Task: estimate the r2SCAN + T-matrix and Boltzmann transport result for a zinc substitutional on carbon in 4H-silicon carbide (4H phase, 1×10²⁰ defects/cm³ on C h sites, +1 charge state, spin moment 3 μB each, excluding scattering by free carriers) (remark: this method missed its lab check on dopants that give free carriers; the defect's scattering is probably a little low; leaves out scattering by the defect's spin or reorientation).
Answer: mean phonon-defect scattering rate (2 THz) 0.74 ns⁻¹, mean phonon-defect scattering rate (3 THz) 9.1 ns⁻¹, mean phonon-defect scattering rate (4 THz) 420 ns⁻¹, mean phonon-defect scattering rate (6 THz) 60 ns⁻¹, mean phonon-defect scattering rate (8 THz) 110 ns⁻¹ and mean phonon-defect scattering rate (12 THz) 120 ns⁻¹

Q: What does r2SCAN + T-matrix and Boltzmann transport give for an iron substitutional on gallium in beta-gallium(III) oxide [C2/m] (octahedral Ga site, charge +2, 3 unpaired electrons, no free-carrier scattering, 1e20 defects/cm³) (remark: this method missed its lab check on dopants that give free carriers; the defect's scattering is probably a little low; leaves out scattering by the defect's spin or reorientation; the change in the bonds probably reaches beyond the atoms calculated)?
A: The mean phonon-defect scattering rate (1.5 THz) is 2.5 ns⁻¹, the mean phonon-defect scattering rate (2 THz) is 8.6 ns⁻¹, the mean phonon-defect scattering rate (3 THz) is 35 ns⁻¹, the mean phonon-defect scattering rate (4 THz) is 62 ns⁻¹ and the mean phonon-defect scattering rate (6 THz) is 76 ns⁻¹.

Task: estimate the PBEsol (partly with r2SCAN force constants) + T-matrix and Boltzmann transport result for Nb on Zn's site in ZnInGaO4 [R3m] (ordered model, charge +3, no free-carrier scattering, 1e20 defects/cm³) (remark: the same calculation in r2SCAN missed its lab check on dopants that give free carriers; the defect's scattering is probably a little low; the real, disordered material conducts heat much less well).
Answer: mean phonon-defect scattering rate (0.5 THz) 0.094 ns⁻¹, mean phonon-defect scattering rate (1 THz) 1.7 ns⁻¹, mean phonon-defect scattering rate (1.5 THz) 14 ns⁻¹, mean phonon-defect scattering rate (2 THz) 160 ns⁻¹, mean phonon-defect scattering rate (3 THz) 57 ns⁻¹ and mean phonon-defect scattering rate (4 THz) 90 ns⁻¹

Task: estimate the PBEsol (partly with r2SCAN force constants) + T-matrix and Boltzmann transport result for a vanadium substitutional on zinc in ZnO (zinc oxide) (charge state +3, free-carrier scattering neglected, defect concentration 1 × 10²⁰ cm⁻³) (remark: the same calculation in r2SCAN missed its lab check on dopants that give free carriers; the defect's scattering is probably a little low).
Answer: mean phonon-defect scattering rate (1.5 THz) 4.9 ns⁻¹, mean phonon-defect scattering rate (2 THz) 25 ns⁻¹, mean phonon-defect scattering rate (3 THz) 120 ns⁻¹ and mean phonon-defect scattering rate (4 THz) 110 ns⁻¹

Q: What does HSE06 (partly with r2SCAN force constants) + T-matrix and Boltzmann transport give for iron on a lattice site in diamond (carbon) (electrically neutral, 1x10^20 defects/cc) (remark: the same calculation in r2SCAN missed its lab check; from a small supercell, whose images affect the defect strongly)?
A: The mean phonon-defect scattering rate (4 THz) is 0.99 ns⁻¹, the mean phonon-defect scattering rate (6 THz) is 11 ns⁻¹, the mean phonon-defect scattering rate (8 THz) is 320 ns⁻¹, the mean phonon-defect scattering rate (12 THz) is 84 ns⁻¹, the mean phonon-defect scattering rate (16 THz) is 100 ns⁻¹ and the mean phonon-defect scattering rate (24 THz) is 110 ns⁻¹.

Task: estimate the r2SCAN + T-matrix and Boltzmann transport result for a chlorine substitutional on arsenic in cubic boron arsenide [F-43m] (neutral defect with 2 unpaired electrons, concentration 1 × 10²⁰ cm⁻³) (remark: this method missed its lab check; leaves out scattering by the defect's spin or reorientation).
Answer: mean phonon-defect scattering rate (1.5 THz) 0.70 ns⁻¹, mean phonon-defect scattering rate (2 THz) 2.4 ns⁻¹, mean phonon-defect scattering rate (3 THz) 19 ns⁻¹, mean phonon-defect scattering rate (4 THz) 86 ns⁻¹, mean phonon-defect scattering rate (6 THz) 59 ns⁻¹ and mean phonon-defect scattering rate (8 THz) 52 ns⁻¹

Task: estimate the HSE06 (partly with r2SCAN force constants) + T-matrix and Boltzmann transport result for a molybdenum substitutional on boron in c-boron phosphide (defect conc. 1E20/cm3, q = +1, 2 unpaired e⁻, excl. free-carrier scattering) (remark: the same calculation in r2SCAN missed its lab check on dopants that give free carriers; leaves out scattering by the defect's spin or reorientation; from a small supercell, whose images affect the defect strongly).
Answer: mean phonon-defect scattering rate (1.5 THz) 0.66 ns⁻¹, mean phonon-defect scattering rate (2 THz) 3.5 ns⁻¹, mean phonon-defect scattering rate (3 THz) 780 ns⁻¹, mean phonon-defect scattering rate (4 THz) 53 ns⁻¹, mean phonon-defect scattering rate (6 THz) 110 ns⁻¹ and mean phonon-defect scattering rate (8 THz) 170 ns⁻¹

Q: What does HSE06 (partly with r2SCAN force constants) + T-matrix and Boltzmann transport give for a platinum substitutional on gallium in GaN (gallium nitride) (neutral defect with 3 unpaired electrons, concentration 1 × 10²⁰ cm⁻³) (remark: the same calculation in r2SCAN missed its lab check; leaves out scattering by the defect's spin or reorientation)?
A: The mean phonon-defect scattering rate (1 THz) is 0.28 ns⁻¹, the mean phonon-defect scattering rate (1.5 THz) is 3.3 ns⁻¹, the mean phonon-defect scattering rate (2 THz) is 85 ns⁻¹, the mean phonon-defect scattering rate (3 THz) is 59 ns⁻¹, the mean phonon-defect scattering rate (4 THz) is 33 ns⁻¹ and the mean phonon-defect scattering rate (6 THz) is 50 ns⁻¹.

Q: What does PBEsol (partly with r2SCAN force constants) + T-matrix and Boltzmann transport give for a fluorine interstitial defect in GaAs (gallium arsenide) (charge state -1, free-carrier scattering neglected, defect concentration 1 × 10²⁰ cm⁻³) (remark: the same calculation in r2SCAN missed its lab check on dopants that give free carriers; the defect's scattering is probably a little low)?
A: The mean phonon-defect scattering rate (0.5 THz) is 0.053 ns⁻¹, the mean phonon-defect scattering rate (1 THz) is 5.9 ns⁻¹, the mean phonon-defect scattering rate (1.5 THz) is 21 ns⁻¹, the mean phonon-defect scattering rate (2 THz) is 46 ns⁻¹, the mean phonon-defect scattering rate (3 THz) is 30 ns⁻¹ and the mean phonon-defect scattering rate (4 THz) is 12 ns⁻¹.

Q: What does HSE06 (partly with r2SCAN force constants) + T-matrix and Boltzmann transport give for interstitial C in diamond cubic Si [Fd-3m] (charge +1, 1 unpaired electron, no free-carrier scattering, 1e20 defects/cm³) (remark: the same calculation in r2SCAN missed its lab check on dopants that give free carriers; leaves out scattering by the defect's spin or reorientation; from a small supercell, whose images affect the defect strongly)?
A: The mean phonon-defect scattering rate (1 THz) is 0.43 ns⁻¹, the mean phonon-defect scattering rate (1.5 THz) is 3.1 ns⁻¹, the mean phonon-defect scattering rate (2 THz) is 21 ns⁻¹, the mean phonon-defect scattering rate (3 THz) is 110 ns⁻¹, the mean phonon-defect scattering rate (4 THz) is 110 ns⁻¹ and the mean phonon-defect scattering rate (6 THz) is 88 ns⁻¹.

Q: What does HSE06 (partly with r2SCAN force constants) + T-matrix and Boltzmann transport give for a potassium substitutional on aluminum in AlN (aluminum nitride) (charge state -2, free-carrier scattering neglected, defect concentration 1 × 10²⁰ cm⁻³) (remark: the same calculation in r2SCAN missed its lab check on dopants that give free carriers; the defect's scattering is probably a little low)?
A: The mean phonon-defect scattering rate (2 THz) is 2.1 ns⁻¹, the mean phonon-defect scattering rate (3 THz) is 33 ns⁻¹, the mean phonon-defect scattering rate (4 THz) is 410 ns⁻¹, the mean phonon-defect scattering rate (6 THz) is 130 ns⁻¹, the mean phonon-defect scattering rate (8 THz) is 120 ns⁻¹ and the mean phonon-defect scattering rate (12 THz) is 130 ns⁻¹.

Q: What does r2SCAN + T-matrix and Boltzmann transport give for Mg on Al's site in alpha-Al2O3 [R-3c] (charge -1, no free-carrier scattering, 1e20 defects/cm³) (remark: this method missed its lab check on dopants that give free carriers; the defect's scattering is probably a little low)?
A: The mean phonon-defect scattering rate (2 THz) is 0.039 ns⁻¹, the mean phonon-defect scattering rate (3 THz) is 0.20 ns⁻¹, the mean phonon-defect scattering rate (4 THz) is 0.69 ns⁻¹, the mean phonon-defect scattering rate (6 THz) is 5.3 ns⁻¹, the mean phonon-defect scattering rate (8 THz) is 21 ns⁻¹ and the mean phonon-defect scattering rate (12 THz) is 59 ns⁻¹.

Q: What does HSE06 (partly with r2SCAN force constants) + T-matrix and Boltzmann transport give for a vanadium substitutional on magnesium in MgO (magnesium oxide) (neutral defect with 3 unpaired electrons, concentration 1 × 10²⁰ cm⁻³) (remark: the same calculation in r2SCAN missed its lab check; leaves out scattering by the defect's spin or reorientation)?
A: The mean phonon-defect scattering rate (2 THz) is 0.19 ns⁻¹, the mean phonon-defect scattering rate (3 THz) is 0.87 ns⁻¹, the mean phonon-defect scattering rate (4 THz) is 2.6 ns⁻¹, the mean phonon-defect scattering rate (6 THz) is 15 ns⁻¹, the mean phonon-defect scattering rate (8 THz) is 42 ns⁻¹ and the mean phonon-defect scattering rate (12 THz) is 46 ns⁻¹.

Q: What does PBEsol (partly with r2SCAN force constants) + T-matrix and Boltzmann transport give for lithium on a lattice site in Ge (germanium) (charge state -3, off-site Li (interstitial–vacancy-like), free-carrier scattering neglected, defect concentration 1×10²⁰ cm⁻³) (remark: the same calculation in r2SCAN missed its lab check on dopants that give free carriers; rough, as its electronic state depends on the k-points; the host's gap nearly or wholly closes in this functional; rough, as a distortion around the defect is nearly unstable; the force constants are rough; sensitive to a small gap between the defect's levels)?
A: The mean phonon-defect scattering rate (0.5 THz) is 0.49 ns⁻¹, the mean phonon-defect scattering rate (1 THz) is 13 ns⁻¹, the mean phonon-defect scattering rate (1.5 THz) is 100 ns⁻¹, the mean phonon-defect scattering rate (2 THz) is 100 ns⁻¹, the mean phonon-defect scattering rate (3 THz) is 120 ns⁻¹ and the mean phonon-defect scattering rate (4 THz) is 140 ns⁻¹.